Simulation summary

Formula & Symmetry & Case & Method & Remark & d(Hf–O) of the most stretched bond at tensile strain ε = 12% [Å] & d(Hf–O) of the most stretched bond at tensile strain ε = 12.4% [Å] \\
\hline
HfO₂ & P2₁/c, #14 & laterally constrained uniaxial deformation normal to (100), baddeleyite structure, a < b < c, monoclinic angle β = 100° & r2SCAN & past the first instability in r2SCAN & 2.482 & 2.519 \\